Relaxed structures from a DFT study of Mn substituting for Al at the coincidence interface of NiAl(110) with N-terminated wurtzite AlN(000-1)

They can include metastable forms and reference structures, such as a clean host or a free molecule. Learned potentials proposed many of the starting structures, and made any amorphous part.

A periodic cell (Al97MnN44Ni54, net moment 4.3 μB), relaxed in r2SCAN with the first 38 atoms held:
196
Lattice="0 8.0993 0 -11.4542 0 0 0.2327 -0.3445 24.4566" pbc="T T T"
N -10.831 3.317 20.547
N -6.683 7.758 20.545
N -9.78 0.406 20.621
N -1.451 1.138 20.65
N -4.585 1.871 20.622
N -7.696 2.583 20.568
N -2.509 4.079 20.589
N -5.62 4.825 20.615
N -8.712 5.543 20.612
N -0.382 6.274 20.596
N -3.549 7.023 20.559
Al -2.155 5.847 21.09
Al -3.206 0.655 21.216
Al -6.334 1.389 21.159
Al -9.443 2.183 21.192
Al -1.115 2.923 21.241
Al -10.458 5.036 21.162
Al -5.301 6.611 21.161
Al -0.059 -0.08 21.291
Al -4.247 3.633 21.283
Al -7.349 4.309 21.256
Al -8.4 7.311 21.261
Ni -6.362 7.704 23.45
Ni -9.267 3.592 23.529
Ni -3.523 7.71 23.565
Al -10.706 1.596 23.739
Al -7.821 1.606 23.709
Al -4.938 1.633 23.685
Al -2.098 1.623 23.724
Ni -6.432 3.643 23.675
Ni -0.684 3.629 23.657
Ni -3.584 3.658 23.727
Al -7.819 5.661 23.746
Ni -9.199 7.661 23.707
Ni -0.631 7.693 23.741
Al -10.674 5.668 23.791
Al -4.978 5.652 23.759
Al -2.094 5.662 23.805
Al -10.911 3.971 1.225
Al -8.073 3.972 1.226
Al -8.018 8.027 1.225
Al -5.207 8.041 1.183
Al -2.361 8.035 1.233
Ni -9.474 1.928 1.267
Ni -0.914 1.946 1.295
Ni -6.617 1.976 1.267
Ni -3.781 1.978 1.296
Al -5.209 3.985 1.267
Al -2.334 3.985 1.256
Ni -9.458 6.003 1.327
Ni -6.629 5.99 1.336
Ni -3.794 6.012 1.303
Ni -0.892 6.008 1.304
Al -10.906 8.024 1.267
Al -8.052 1.948 3.274
Al -10.936 1.952 3.273
Al -5.183 1.951 3.284
Al -2.344 1.952 3.293
Ni -9.495 3.974 3.257
Ni -6.62 3.98 3.305
Ni -3.758 3.978 3.316
Ni -0.914 3.97 3.28
Al -10.931 5.996 3.312
Al -8.056 6.001 3.329
Al -5.186 6.003 3.329
Al -2.337 6.001 3.317
Ni -9.485 8.025 3.29
Ni -6.606 8.025 3.255
Ni -3.771 8.028 3.259
Ni -0.922 8.025 3.273
Ni -9.525 1.934 5.244
Ni -6.587 1.941 5.249
Ni -0.935 1.944 5.294
Ni -3.746 1.957 5.32
Al -10.95 3.975 5.308
Al -8.08 3.974 5.285
Al -5.182 3.971 5.342
Ni -9.529 6.005 5.345
Ni -6.604 5.974 5.348
Al -10.947 8.022 5.291
Al -8.042 8.01 5.288
Al -5.172 8.015 5.321
Al -2.35 8.021 5.329
Al -2.318 3.976 5.371
Ni -3.743 5.983 5.36
Ni -0.914 6.013 5.355
Al -8.052 1.938 7.173
Ni -9.534 -0.09 7.277
Ni -6.594 -0.098 7.318
Ni -0.891 -0.069 7.328
Al -10.964 1.972 7.292
Al -5.193 1.971 7.335
Ni -9.502 3.955 7.283
Ni -6.689 3.987 7.306
Al -8.08 6.007 7.326
Ni -3.747 -0.069 7.402
Al -2.339 1.948 7.399
Ni -3.762 3.978 7.399
Ni -0.889 3.963 7.443
Al -10.922 5.947 7.415
Al -5.19 5.988 7.403
Al -2.311 5.992 7.418
Ni -9.447 1.926 9.086
Al -8.068 0.044 9.243
Ni -6.756 2.029 9.192
Al -10.841 -0.066 9.359
Al -2.225 -0.084 9.38
Al -5.264 -0.036 9.38
Ni -0.809 1.901 9.412
Ni -10.79 3.916 9.42
Al -2.369 3.94 9.415
Al -8.221 3.983 9.383
Mn -5.326 4.028 9.385
Ni -9.452 6.102 9.426
Ni -6.738 6.107 9.4
Ni -3.874 1.939 9.457
Ni -0.8 5.939 9.499
Ni -3.733 6.046 9.48
Ni -3.673 -0.078 11.206
Al -10.32 2.186 11.205
Ni -0.661 -0.042 11.293
Al -5.751 1.995 11.283
Ni -0.921 3.612 11.264
Ni -3.96 3.83 11.322
Ni -6.881 4.395 11.298
Al -10.724 5.379 11.304
Al -5.202 6.102 11.348
Al -8.103 6.524 11.318
Al -2.235 5.904 11.416
Al -2.436 1.875 11.482
N -9.537 2.162 12.979
N -8.356 7.265 13.046
N -3.157 0.765 13.103
N -6.258 1.465 13.054
N -0.091 -0.043 13.189
N -1.172 2.911 13.186
N -7.366 4.381 13.199
N -10.491 5.172 13.18
N -5.268 6.576 13.197
N -4.218 3.665 13.285
N -2.156 5.881 13.297
Al -9.785 0.383 13.61
Al -7.739 2.615 13.583
Al -10.862 3.384 13.7
Al -3.526 7.089 13.744
Al -6.63 7.802 13.658
Al -1.393 1.135 13.8
Al -4.547 1.917 13.779
Al -2.499 4.118 13.792
Al -5.623 4.804 13.778
Al -8.729 5.539 13.776
Al -0.414 6.343 13.798
N -9.765 0.389 15.548
N -7.711 2.59 15.54
N -10.816 3.345 15.606
N -8.737 5.552 15.646
N -3.535 7.056 15.649
N -6.662 7.776 15.575
N -1.445 1.138 15.669
N -4.569 1.867 15.655
N -2.482 4.088 15.692
N -5.618 4.816 15.668
N -0.397 6.292 15.684
Al -0.045 -0.044 16.221
Al -6.333 1.426 16.182
Al -9.437 2.139 16.165
Al -1.107 2.901 16.23
Al -4.236 3.636 16.231
Al -7.364 4.342 16.192
Al -10.477 5.097 16.227
Al -2.154 5.853 16.231
Al -5.29 6.585 16.196
Al -8.401 7.319 16.188
Al -3.192 0.698 16.253
N -0.065 -0.019 18.122
N -3.197 0.723 18.141
N -6.327 1.445 18.086
N -9.444 2.165 18.073
N -1.117 2.912 18.119
N -4.251 3.653 18.125
N -7.368 4.375 18.099
N -10.476 5.117 18.12
N -2.157 5.87 18.134
N -5.296 6.602 18.097
N -8.417 7.334 18.088
Al -9.78 0.422 18.714
Al -1.445 1.163 18.735
Al -4.587 1.903 18.709
Al -7.707 2.622 18.671
Al -10.823 3.351 18.667
Al -2.503 4.097 18.692
Al -5.627 4.839 18.7
Al -8.726 5.573 18.699
Al -0.395 6.316 18.69
Al -3.55 7.057 18.67
Al -6.676 7.787 18.658

A periodic cell (Al97MnN44Ni54, net moment 4.5 μB), relaxed in r2SCAN with the first 38 atoms held:
196
Lattice="0 8.0993 0 -11.4542 0 0 0.2327 -0.3445 24.4566" pbc="T T T"
N -10.831 3.317 20.547
N -6.683 7.758 20.545
N -9.78 0.406 20.621
N -1.451 1.138 20.65
N -4.585 1.871 20.622
N -7.696 2.583 20.568
N -2.509 4.079 20.589
N -5.62 4.825 20.615
N -8.712 5.543 20.612
N -0.382 6.274 20.596
N -3.549 7.023 20.559
Al -2.155 5.847 21.09
Al -3.206 0.655 21.216
Al -6.334 1.389 21.159
Al -9.443 2.183 21.192
Al -1.115 2.923 21.241
Al -10.458 5.036 21.162
Al -5.301 6.611 21.161
Al -0.059 -0.08 21.291
Al -4.247 3.633 21.283
Al -7.349 4.309 21.256
Al -8.4 7.311 21.261
Ni -6.362 7.704 23.45
Ni -9.267 3.592 23.529
Ni -3.523 7.71 23.565
Al -10.706 1.596 23.739
Al -7.821 1.606 23.709
Al -4.938 1.633 23.685
Al -2.098 1.623 23.724
Ni -6.432 3.643 23.675
Ni -0.684 3.629 23.657
Ni -3.584 3.658 23.727
Al -7.819 5.661 23.746
Ni -9.199 7.661 23.707
Ni -0.631 7.693 23.741
Al -10.674 5.668 23.791
Al -4.978 5.652 23.759
Al -2.094 5.662 23.805
Al -10.913 3.971 1.226
Al -8.074 3.972 1.227
Al -8.02 8.028 1.224
Al -5.209 8.041 1.181
Al -2.36 8.035 1.232
Ni -9.477 1.928 1.268
Ni -0.914 1.947 1.295
Ni -6.618 1.976 1.269
Ni -3.78 1.977 1.297
Al -5.208 3.985 1.269
Al -2.335 3.985 1.258
Ni -9.46 6.003 1.327
Ni -6.63 5.989 1.336
Ni -3.793 6.013 1.302
Ni -0.892 6.008 1.304
Al -10.907 8.024 1.267
Al -10.94 1.953 3.277
Al -8.056 1.95 3.273
Al -5.183 1.954 3.283
Al -2.344 1.955 3.298
Ni -9.5 3.975 3.257
Ni -6.623 3.982 3.309
Ni -3.757 3.979 3.325
Ni -0.915 3.972 3.282
Al -10.935 5.997 3.315
Al -8.06 6.001 3.327
Al -5.187 6.003 3.325
Al -2.336 6.001 3.318
Ni -9.488 8.026 3.289
Ni -6.607 8.029 3.251
Ni -3.773 8.029 3.252
Ni -0.924 8.026 3.271
Ni -9.524 1.939 5.245
Ni -6.592 1.951 5.245
Al -10.945 -0.074 5.29
Al -2.351 -0.074 5.323
Ni -3.75 1.962 5.325
Ni -0.94 1.95 5.307
Al -10.952 3.977 5.312
Al -8.081 3.976 5.291
Al -5.183 3.975 5.346
Ni -9.53 6.005 5.346
Ni -6.61 5.971 5.337
Al -8.046 8.014 5.284
Al -5.18 8.019 5.309
Al -2.323 3.979 5.382
Ni -3.744 5.989 5.357
Ni -0.919 6.012 5.367
Al -8.05 1.944 7.177
Ni -9.521 -0.088 7.281
Ni -6.609 -0.101 7.308
Ni -0.88 -0.07 7.305
Al -10.959 1.975 7.292
Al -5.211 1.96 7.326
Ni -9.499 3.959 7.288
Ni -6.675 3.994 7.332
Al -8.081 6.006 7.324
Ni -3.768 -0.066 7.365
Al -2.347 1.933 7.426
Ni -3.776 3.98 7.421
Ni -0.902 3.965 7.447
Al -10.922 5.947 7.415
Al -5.194 6.002 7.379
Al -2.32 6.009 7.44
Ni -9.445 1.919 9.09
Ni -6.767 2.058 9.212
Al -10.862 -0.075 9.342
Al -8.058 0.044 9.251
Mn -2.248 -0.082 9.405
Al -5.259 -0.047 9.357
Ni -0.778 1.917 9.413
Ni -10.791 3.916 9.423
Al -2.361 3.927 9.43
Al -8.254 3.985 9.403
Al -5.328 4.024 9.373
Ni -9.446 6.107 9.427
Ni -6.728 6.08 9.386
Ni -3.933 1.962 9.453
Ni -0.794 5.915 9.503
Ni -3.78 5.996 9.481
Ni -3.756 -0.068 11.236
Al -10.311 2.185 11.212
Ni -0.629 -0.032 11.303
Al -5.759 1.938 11.291
Ni -0.92 3.593 11.283
Ni -3.991 3.828 11.313
Ni -6.849 4.345 11.281
Al -10.722 5.375 11.305
Al -8.089 6.495 11.316
Al -2.447 1.843 11.433
Al -2.244 5.936 11.399
Al -5.222 6.093 11.354
N -9.53 2.162 12.984
N -8.35 7.257 13.04
N -3.156 0.768 13.105
N -6.258 1.458 13.069
N -0.085 -0.04 13.194
N -1.161 2.922 13.197
N -7.363 4.38 13.191
N -10.488 5.173 13.18
N -5.265 6.579 13.196
N -4.219 3.667 13.276
N -2.156 5.885 13.282
Al -9.778 0.38 13.61
Al -7.735 2.615 13.584
Al -10.856 3.385 13.705
Al -3.521 7.09 13.747
Al -6.631 7.798 13.663
Al -1.393 1.145 13.792
Al -4.543 1.921 13.779
Al -2.498 4.122 13.783
Al -5.622 4.802 13.776
Al -8.726 5.537 13.777
Al -0.414 6.344 13.794
N -9.761 0.388 15.549
N -7.708 2.591 15.542
N -10.811 3.345 15.61
N -8.734 5.551 15.646
N -3.534 7.056 15.649
N -6.661 7.774 15.578
N -1.444 1.14 15.665
N -4.566 1.869 15.655
N -2.483 4.091 15.686
N -5.617 4.817 15.665
N -0.396 6.292 15.681
Al -0.044 -0.043 16.217
Al -6.33 1.426 16.182
Al -9.433 2.139 16.166
Al -1.107 2.903 16.225
Al -4.235 3.638 16.23
Al -7.362 4.342 16.194
Al -10.475 5.098 16.227
Al -2.153 5.853 16.231
Al -5.288 6.585 16.198
Al -8.399 7.318 16.191
Al -3.189 0.699 16.252
N -0.065 -0.019 18.12
N -3.195 0.723 18.14
N -6.326 1.445 18.086
N -9.443 2.164 18.074
N -1.117 2.913 18.116
N -4.25 3.654 18.125
N -7.367 4.375 18.1
N -10.475 5.118 18.121
N -2.156 5.871 18.133
N -5.295 6.601 18.098
N -8.416 7.333 18.09
Al -9.779 0.422 18.713
Al -1.444 1.163 18.734
Al -4.585 1.903 18.708
Al -7.706 2.622 18.671
Al -10.822 3.351 18.666
Al -2.502 4.098 18.692
Al -5.626 4.839 18.701
Al -8.725 5.573 18.7
Al -0.394 6.317 18.69
Al -3.549 7.057 18.67
Al -6.675 7.787 18.658

A periodic cell (Al97MnN44Ni54, net moment 4.7 μB), relaxed in r2SCAN with the first 38 atoms held:
196
Lattice="0 8.0993 0 -11.4542 0 0 0.2327 -0.3445 24.4566" pbc="T T T"
N -10.831 3.317 20.547
N -6.683 7.758 20.545
N -9.78 0.406 20.621
N -1.451 1.138 20.65
N -4.585 1.871 20.622
N -7.696 2.583 20.568
N -2.509 4.079 20.589
N -5.62 4.825 20.615
N -8.712 5.543 20.612
N -0.382 6.274 20.596
N -3.549 7.023 20.559
Al -2.155 5.847 21.09
Al -3.206 0.655 21.216
Al -6.334 1.389 21.159
Al -9.443 2.183 21.192
Al -1.115 2.923 21.241
Al -10.458 5.036 21.162
Al -5.301 6.611 21.161
Al -0.059 -0.08 21.291
Al -4.247 3.633 21.283
Al -7.349 4.309 21.256
Al -8.4 7.311 21.261
Ni -6.362 7.704 23.45
Ni -9.267 3.592 23.529
Ni -3.523 7.71 23.565
Al -10.706 1.596 23.739
Al -7.821 1.606 23.709
Al -4.938 1.633 23.685
Al -2.098 1.623 23.724
Ni -6.432 3.643 23.675
Ni -0.684 3.629 23.657
Ni -3.584 3.658 23.727
Al -7.819 5.661 23.746
Ni -9.199 7.661 23.707
Ni -0.631 7.693 23.741
Al -10.674 5.668 23.791
Al -4.978 5.652 23.759
Al -2.094 5.662 23.805
Al -10.91 3.974 1.225
Al -8.071 3.974 1.228
Al -8.019 8.03 1.223
Al -5.206 8.043 1.181
Al -2.359 8.038 1.234
Ni -9.474 1.931 1.269
Ni -6.617 1.978 1.269
Ni -3.78 1.98 1.297
Ni -0.914 1.95 1.296
Al -5.208 3.987 1.269
Al -2.336 3.988 1.258
Ni -9.457 6.006 1.327
Ni -6.629 5.993 1.335
Ni -3.793 6.016 1.302
Ni -0.891 6.01 1.304
Al -10.906 8.027 1.268
Ni -6.605 8.034 3.245
Al -10.935 1.96 3.275
Al -8.051 1.957 3.276
Al -5.182 1.96 3.286
Al -2.345 1.961 3.297
Ni -9.493 3.981 3.257
Ni -6.618 3.987 3.314
Ni -3.759 3.986 3.325
Ni -0.913 3.977 3.279
Al -10.931 6.004 3.313
Al -8.055 6.008 3.329
Al -5.185 6.01 3.327
Al -2.336 6.008 3.317
Ni -9.486 8.033 3.29
Ni -3.77 8.035 3.255
Ni -0.922 8.034 3.277
Ni -9.521 1.95 5.247
Al -10.943 -0.064 5.297
Al -8.046 -0.074 5.281
Al -5.173 -0.07 5.309
Al -2.346 -0.065 5.328
Ni -6.585 1.958 5.254
Ni -3.751 1.971 5.328
Ni -0.934 1.959 5.298
Al -10.946 3.987 5.307
Al -8.073 3.987 5.297
Ni -9.528 6.016 5.342
Ni -6.603 5.985 5.345
Al -5.184 3.985 5.357
Al -2.319 3.989 5.372
Ni -3.744 5.998 5.362
Ni -0.912 6.023 5.357
Al -8.045 1.963 7.181
Ni -9.518 -0.07 7.29
Ni -6.617 -0.08 7.279
Ni -0.886 -0.056 7.333
Al -10.96 1.984 7.294
Ni -9.5 3.97 7.287
Al -8.083 6.02 7.322
Ni -3.744 -0.051 7.378
Al -5.203 1.963 7.353
Al -2.335 1.965 7.396
Ni -6.67 4.015 7.352
Ni -3.772 3.995 7.419
Ni -0.883 3.98 7.432
Al -10.917 5.968 7.413
Al -5.187 6.033 7.402
Al -2.311 6.007 7.415
Ni -9.446 1.937 9.088
Ni -6.77 2.096 9.225
Al -8.031 0.062 9.251
Al -2.244 -0.072 9.371
Al -10.837 -0.049 9.366
Mn -5.28 -0.026 9.404
Ni -0.81 1.913 9.411
Ni -3.841 1.98 9.444
Ni -10.797 3.932 9.416
Al -8.264 4.006 9.416
Al -5.3 4.037 9.379
Al -2.336 3.954 9.418
Ni -9.451 6.128 9.425
Ni -6.741 6.058 9.373
Ni -3.722 6.017 9.481
Ni -0.805 5.958 9.489
Ni -3.65 -0.047 11.219
Al -10.315 2.194 11.203
Ni -0.679 -0.053 11.291
Al -5.726 1.873 11.281
Ni -0.9 3.625 11.265
Ni -3.976 3.844 11.313
Ni -6.824 4.353 11.277
Al -10.728 5.409 11.298
Al -5.202 6.161 11.348
Al -8.075 6.498 11.309
Al -2.234 5.921 11.417
Al -2.423 1.901 11.498
N -9.537 2.158 12.975
N -8.351 7.253 13.036
N -3.156 0.763 13.122
N -6.259 1.453 13.069
N -0.09 -0.046 13.186
N -1.18 2.904 13.176
N -7.363 4.375 13.18
N -10.493 5.17 13.174
N -5.27 6.571 13.21
N -4.22 3.657 13.272
N -2.158 5.878 13.298
Al -9.782 0.376 13.602
Al -7.735 2.611 13.575
Al -10.865 3.38 13.693
Al -3.529 7.087 13.749
Al -6.632 7.793 13.667
Al -1.393 1.128 13.803
Al -4.549 1.915 13.786
Al -2.505 4.116 13.79
Al -5.623 4.798 13.769
Al -8.727 5.531 13.769
Al -0.415 6.34 13.798
N -9.764 0.384 15.543
N -7.712 2.588 15.537
N -10.819 3.341 15.599
N -8.736 5.546 15.641
N -6.665 7.771 15.581
N -1.444 1.135 15.671
N -4.57 1.865 15.66
N -2.485 4.084 15.689
N -5.619 4.811 15.663
N -0.397 6.289 15.683
N -3.536 7.052 15.654
Al -0.044 -0.048 16.22
Al -6.335 1.423 16.182
Al -9.437 2.136 16.16
Al -1.108 2.899 16.23
Al -4.238 3.634 16.233
Al -7.364 4.338 16.191
Al -10.477 5.093 16.224
Al -2.155 5.85 16.231
Al -5.292 6.579 16.196
Al -8.403 7.314 16.188
Al -3.192 0.695 16.254
N -0.065 -0.022 18.122
N -3.197 0.721 18.142
N -6.328 1.444 18.086
N -9.445 2.163 18.069
N -1.117 2.911 18.118
N -4.251 3.652 18.126
N -7.369 4.373 18.098
N -10.476 5.114 18.118
N -2.157 5.868 18.134
N -5.297 6.599 18.097
N -8.419 7.331 18.088
Al -9.78 0.42 18.713
Al -1.445 1.161 18.734
Al -4.587 1.901 18.709
Al -7.708 2.621 18.67
Al -10.823 3.349 18.666
Al -2.504 4.096 18.692
Al -5.628 4.837 18.701
Al -8.727 5.571 18.699
Al -0.395 6.314 18.689
Al -3.551 7.055 18.669
Al -6.677 7.785 18.657

A periodic cell (Al97MnN44Ni54, net moment 4.8 μB), relaxed in r2SCAN with the first 38 atoms held:
196
Lattice="0 8.0993 0 -11.4542 0 0 0.2327 -0.3445 24.4566" pbc="T T T"
N -10.831 3.317 20.547
N -6.683 7.758 20.545
N -9.78 0.406 20.621
N -1.451 1.138 20.65
N -4.585 1.871 20.622
N -7.696 2.583 20.568
N -2.509 4.079 20.589
N -5.62 4.825 20.615
N -8.712 5.543 20.612
N -0.382 6.274 20.596
N -3.549 7.023 20.559
Al -2.155 5.847 21.09
Al -3.206 0.655 21.216
Al -6.334 1.389 21.159
Al -9.443 2.183 21.192
Al -1.115 2.923 21.241
Al -10.458 5.036 21.162
Al -5.301 6.611 21.161
Al -0.059 -0.08 21.291
Al -4.247 3.633 21.283
Al -7.349 4.309 21.256
Al -8.4 7.311 21.261
Ni -6.362 7.704 23.45
Ni -9.267 3.592 23.529
Ni -3.523 7.71 23.565
Al -10.706 1.596 23.739
Al -7.821 1.606 23.709
Al -4.938 1.633 23.685
Al -2.098 1.623 23.724
Ni -6.432 3.643 23.675
Ni -0.684 3.629 23.657
Ni -3.584 3.658 23.727
Al -7.819 5.661 23.746
Ni -9.199 7.661 23.707
Ni -0.631 7.693 23.741
Al -10.674 5.668 23.791
Al -4.978 5.652 23.759
Al -2.094 5.662 23.805
Al -10.908 3.976 1.225
Al -8.07 3.977 1.227
Al -8.017 8.032 1.226
Al -5.204 8.045 1.184
Al -2.356 8.04 1.234
Ni -9.473 1.933 1.268
Ni -6.616 1.981 1.269
Ni -3.776 1.983 1.297
Ni -0.91 1.952 1.295
Al -5.206 3.99 1.268
Al -2.331 3.99 1.258
Ni -9.456 6.008 1.328
Ni -6.627 5.995 1.335
Ni -3.79 6.019 1.303
Ni -0.888 6.013 1.305
Al -10.903 8.029 1.269
Al -10.931 1.964 3.278
Al -8.049 1.961 3.276
Al -5.177 1.965 3.282
Al -2.337 1.966 3.295
Ni -9.492 3.986 3.256
Ni -6.615 3.993 3.308
Ni -3.751 3.991 3.319
Ni -0.907 3.985 3.279
Al -10.927 6.009 3.318
Al -8.053 6.015 3.329
Al -5.18 6.017 3.325
Al -2.329 6.014 3.318
Ni -9.483 8.037 3.295
Ni -6.601 8.04 3.255
Ni -3.763 8.041 3.26
Ni -0.917 8.038 3.277
Ni -9.516 1.955 5.25
Ni -6.578 1.964 5.248
Al -10.941 -0.057 5.303
Al -8.036 -0.068 5.29
Al -5.165 -0.063 5.317
Al -2.339 -0.058 5.334
Ni -3.738 1.977 5.318
Ni -0.931 1.968 5.301
Al -10.942 3.995 5.312
Al -8.069 3.993 5.287
Al -5.174 3.993 5.34
Ni -9.521 6.025 5.349
Ni -6.598 5.994 5.339
Al -2.312 3.997 5.374
Ni -3.734 6.005 5.356
Ni -0.907 6.028 5.367
Al -8.034 1.968 7.18
Ni -9.515 -0.063 7.291
Ni -6.59 -0.073 7.317
Ni -0.888 -0.053 7.345
Al -10.951 1.998 7.288
Al -5.192 1.983 7.325
Ni -9.48 3.981 7.276
Ni -6.657 4.019 7.324
Al -8.064 6.033 7.325
Ni -3.733 -0.038 7.401
Al -2.329 1.975 7.413
Ni -3.768 4.005 7.409
Al -10.907 5.971 7.422
Al -5.178 6.033 7.379
Al -2.316 6.02 7.423
Ni -0.891 3.995 7.452
Ni -9.434 1.962 9.087
Ni -6.742 2.086 9.217
Al -8.043 0.082 9.259
Al -10.832 -0.035 9.364
Al -5.249 -0.013 9.379
Al -2.229 -0.022 9.413
Ni -3.911 1.984 9.435
Ni -0.743 1.959 9.412
Al -2.364 3.939 9.444
Ni -10.761 3.985 9.412
Al -8.23 4.022 9.391
Al -5.314 4.062 9.358
Ni -6.704 6.119 9.391
Ni -9.42 6.151 9.425
Ni -0.833 5.966 9.473
Ni -3.75 6.056 9.479
Ni -3.701 -0.028 11.238
Al -10.277 2.245 11.2
Al -5.735 1.962 11.303
Ni -0.842 3.708 11.25
Ni -4.031 3.904 11.308
Ni -6.832 4.367 11.271
Al -10.738 5.511 11.305
Al -8.07 6.511 11.32
Ni -0.624 7.908 11.302
Al -2.252 5.932 11.42
Al -5.199 6.144 11.368
Mn -2.381 1.938 11.479
N -9.539 2.163 12.976
N -8.357 7.258 13.043
N -6.268 1.456 13.067
N -1.17 2.914 13.147
N -0.097 -0.047 13.188
N -3.191 0.714 13.151
N -7.374 4.376 13.179
N -10.498 5.178 13.177
N -5.285 6.565 13.219
N -4.231 3.645 13.262
N -2.173 5.87 13.301
Al -9.79 0.379 13.603
Al -7.742 2.612 13.581
Al -10.87 3.386 13.693
Al -6.639 7.796 13.672
Al -1.421 1.128 13.777
Al -4.546 1.894 13.784
Al -2.509 4.103 13.777
Al -5.634 4.789 13.772
Al -8.735 5.533 13.773
Al -0.429 6.338 13.8
Al -3.544 7.069 13.774
N -9.771 0.385 15.543
N -7.718 2.588 15.54
N -10.824 3.342 15.599
N -8.741 5.546 15.644
N -6.67 7.771 15.585
N -1.451 1.134 15.657
N -4.577 1.863 15.662
N -2.49 4.077 15.681
N -5.626 4.806 15.665
N -0.406 6.287 15.686
N -3.544 7.039 15.673
Al -0.054 -0.047 16.214
Al -3.196 0.691 16.249
Al -6.339 1.423 16.184
Al -9.444 2.136 16.161
Al -1.114 2.893 16.224
Al -4.243 3.629 16.232
Al -7.371 4.337 16.194
Al -10.483 5.093 16.224
Al -2.161 5.841 16.234
Al -5.3 6.575 16.203
Al -8.409 7.315 16.189
N -0.07 -0.022 18.119
N -3.199 0.719 18.14
N -6.332 1.443 18.088
N -9.449 2.162 18.07
N -1.12 2.909 18.115
N -4.253 3.651 18.126
N -7.372 4.372 18.1
N -10.479 5.113 18.118
N -2.159 5.863 18.136
N -5.303 6.597 18.102
N -8.423 7.331 18.089
Al -9.785 0.42 18.712
Al -1.449 1.16 18.733
Al -4.589 1.899 18.707
Al -7.711 2.62 18.67
Al -10.827 3.348 18.665
Al -2.506 4.093 18.693
Al -5.631 4.835 18.702
Al -8.73 5.571 18.698
Al -0.398 6.313 18.688
Al -3.553 7.053 18.666
Al -6.681 7.784 18.658
